Calculated properties

When nitrogen substituting for oxygen near the interface of amorphous SiO₂ on amorphous InGaZnO₄, model 2 (3.5 Å deep in a-InGaZnO₄, measured from interface 2) is calculated with HSE06 (remark: one site in one model; shallow levels aren't counted; includes a wider rearrangement of the stack; a more oxidized form may be more stable; a charge that is stable in HSE06 wasn't tried in r2SCAN; its depth differs with its charge), the thermodynamically stable charge state with EF at the valence band maximum of amorphous InGaZnO₄ is 5 e and the charge state of lowest formation energy at the conduction band minimum of amorphous InGaZnO₄ is -1 e.